germanium-I, S–C defect pair (S_{Ge}–C_{Ge}), at the measured lattice, charge 0, C3v symmetry | DFT-PBEsol | average distance between the defect C and its 3 neighbouring Ge atoms in a supercell of 64 lattice sites sampled at a single k-point: 1.947 Å | average distance between the defect S and its 3 neighbouring Ge atoms in a supercell of 64 lattice sites sampled at a single k-point: 2.408 Å